Calculated properties

[ωB97X-D3(BJ)] gaseous Si(OMe)3(Me-amd)⁻, doublet, anion of: (N,N'-dimethylacetamidinato)trimethoxysilane (remark: the ion is at best metastable): minimum Si–O distance between central atom and ligand = 1.688 Å, largest Si–O separation between centre and ligand = 1.734 Å, minimum Si–N distance between central atom and ligand = 1.778 Å, largest Si–N separation between centre and ligand = 1.912 Å, angle subtended at Si by two N atoms = 71 degrees, smallest nitrogen–silicon–oxygen angle = 90 degrees